Compound & Space group & System & Theory & Average Au–Au nearest-neighbor distance [angstrom] & Mean first-shell distance R for Au–Pt pairs [angstrom] & Average Pt–Pt nearest-neighbor distance [angstrom] \\
\hline
Pt0.254Au0.746 & Fm-3m & randomly substituted solid solution & r2SCAN meta-GGA & 2.89 & 2.87 & 2.85 \\